{"compound": "calcium magnesium telluride Ca5MgTe6", "space_group": "C2/m", "method": "r2SCAN+rVV10 shifted to the HSE06 gap", "calculated onset above band gap [eV]": 0.67, "onset of direct absorption at 10 per μm [eV]": 3.55, "direct absorption at 589 nm [per μm]": 0.00, "efficiency of an ideal solar cell 0.5 μm thick by direct absorption [%]": 3.0}
{"compound": "potassium barium neptunium oxide K4BaNp3O12", "space_group": "Im-3m", "method": "r2SCAN+U", "energy above hull [meV/atom]": 41, "density [g/cm³]": 5.91}
{"compound": "barium magnesium silver germanide BaMgAgGe2", "space_group": "I-4m2", "method": "r2SCAN", "reflectance (450 nm) [%]": 41, "reflectance (550 nm) [%]": 45, "reflectance (633 nm) [%]": 44, "reflectance (650 nm) [%]": 44}
{"compound": "Mg-Ga-Sn compound Mg9GaSn2", "space_group": "P4/mmm", "method": "r2SCAN", "plasma frequency [eV]": 6.39, "rms Fermi velocity [×10⁵ m/s]": 10.0, "resistivity times mean free path [×10⁻¹⁶ Ω m²]": 12.7, "lowest plasma frequency [eV]": 6.01, "highest plasma frequency [eV]": 6.58, "resistivity times mean free path along best axis [×10⁻¹⁶ Ω m²]": 12.0}
{"compound": "Rb2CaI2Br2", "space_group": "I4/mmm", "method": "r2SCAN + SOC", "r2SCAN gap with the coupling [eV]": 4.37}
{"compound": "Tl3MnSb2S6", "space_group": "P-1", "method": "r2SCAN", "mean Bader charge (Tl) [e]": 0.60, "mean Bader charge (Mn) [e]": 1.34, "mean Bader charge (Sb) [e]": 1.26, "mean Bader charge (S) [e]": -0.94}
{"compound": "calcium titanium tantalum nitride Ca4TiTa3N8", "space_group": "R-3m", "method": "r2SCAN", "states at the Fermi level per eV per atom of its element (Ca 3d)": 0.17, "states at the Fermi level per eV per atom of its element (Ti 3d)": 1.02, "states at the Fermi level per eV per atom of its element (Ta 5d)": 0.65, "states at the Fermi level per eV per atom of its element (N 2p)": 0.11}
{"compound": "Cr3O4 (chromium(II,III) oxide)", "space_group": "I41/amd", "method": "r2SCAN+U", "volume [Å³ per atom]": 10}
{"compound": "Rb-Pt-Pb compound RbPtPb2", "space_group": "Cmcm", "method": "r2SCAN", "calculated band gap with spin-orbit coupling [eV]": 0.00}
{"compound": "titanium vanadium carbide TiV5C3", "space_group": "C2/m", "method": "r2SCAN", "absorption of a small sphere in water (400 to 700 nm) [μm²/μm³]": 13, "absorption of a small sphere in water (700 to 1350 nm) [μm²/μm³]": 5.2}
{"compound": "C4H10Bi", "space_group": "P21/c", "method": "r2SCAN+rVV10 shifted to the HSE06 gap", "onset of direct absorption at 1 per μm [eV]": 3.20, "calculated onset above band gap [eV]": 0.00, "onset of direct absorption at 10 per μm [eV]": 3.52, "direct absorption at 589 nm [per μm]": 0.00, "efficiency of an ideal solar cell 0.5 μm thick by direct absorption [%]": 2.8}
{"compound": "ordered BaTe0.8Se0.2", "space_group": "Immm", "method": "r2SCAN+rVV10", "mean Bader basin volume (Ba) [Å³]": 29.6, "mean Bader basin volume (Te) [Å³]": 55.5, "mean Bader basin volume (Se) [Å³]": 47.3}
{"compound": "ordered BaMg0.5Zn1.5Pt2", "space_group": "P-4m2", "method": "r2SCAN", "absorption of a small sphere in water (400 to 700 nm) [μm²/μm³]": 22, "absorption of a small sphere in water (700 to 1350 nm) [μm²/μm³]": 5.9}
{"compound": "ordered Sr1.5Ca0.5Au3Sn2", "space_group": "R-3m", "method": "r2SCAN", "field gradient Vzz (Ca) [×10²¹ V/m²]": -0.16, "field gradient's asymmetry (Ca)": 0.00, "quadrupole coupling size (Ca) [MHz]": 0.156, "highest NQR line (Ca) [MHz]": 0.033}
{"compound": "Ti-Ga compound Ti4Ga3", "space_group": "P63/m", "method": "r2SCAN", "calculated band gap [eV]": 0.0}
{"compound": "T2-MgAl2C2", "space_group": "P-3m1", "method": "r2SCAN + SOC", "valence spin splitting [meV]": 0.00, "valence spin splitting coefficient α [eV Å]": 0.00, "conduction spin splitting [meV]": 0.00, "conduction spin splitting coefficient α [eV Å]": 0.00}
{"compound": "Sr-Cu-Sn compound SrCuSn", "space_group": "P-6m2", "method": "r2SCAN", "unscreened plasma energy of free electrons [eV]": 4.65, "least unscreened plasma energy over polarisations [eV]": 4.20, "lowest plasmon [eV]": 2.03, "width of clear window above plasmon [eV]": 0.00, "plasmonic quality −ε1/ε2 at 633 nm": 0.35, "sunlight absorbed by an opaque piece [%]": 43}
{"compound": "ordered Rb1.5K0.5RhO3", "space_group": "C2/m", "method": "r2SCAN", "nearest neighbours (Rh–O) [Å]": 1.76, "nearest neighbours (K–O) [Å]": 2.61, "nearest neighbours (Rb–O) [Å]": 2.78}
{"compound": "calcium bismuth osmium oxide CaBiOsO6", "space_group": "P-31c", "method": "r2SCAN", "states at the Fermi level [per eV per atom]": 0.37}
{"compound": "Er-Al compound Er2Al", "space_group": "Pnma", "method": "r2SCAN", "field gradient Vzz (Al) [×10²¹ V/m²]": -1.02, "field gradient's asymmetry (Al)": 0.53, "quadrupole coupling size (Al) [MHz]": 3.61, "highest NQR line (Al) [MHz]": 1.03}
{"compound": "kappa-aluminum fluoride", "method": "GW (G₀W₀@r2SCAN)", "calculated band gap [eV]": 13.4, "experiment": "AlF3 (R-3c): band gap = 11.0 eV (approximate value)"}
{"compound": "ScAg8In2", "space_group": "C2/m", "method": "r2SCAN", "states at the Fermi level per eV per atom of its element (Sc 3d)": 0.97, "states at the Fermi level per eV per atom of its element (Ag 4d)": 0.047, "states at the Fermi level per eV per atom of its element (In 5s)": 0.10, "states at the Fermi level per eV per atom of its element (In 5p)": 0.49}
{"compound": "Ag2SiF8", "space_group": "C2/m", "method": "r2SCAN", "mean Bader basin volume (Ag) [Å³]": 15.7, "mean Bader basin volume (Si) [Å³]": 2.3, "mean Bader basin volume (F) [Å³]": 13.2}
{"compound": "Ti-Pd-Al compound Ti3Pd12Al", "space_group": "P4/mmm", "method": "r2SCAN", "interband ε2 (3 eV)": 27, "interband ε2 (5 eV)": 6.3}